We ran DFT-PBE on AlBN2 (space group P-4m2) (remark: doubtful) and found that its hole conductivity effective mass (directional harmonic mean) is 0.704 m_e.
When Ga3PAs2 (space group Cm) (-2% uniaxial deformation along [010]) is calculated with HSE06@PBE, the calculated energy band gap is 1.31 eV.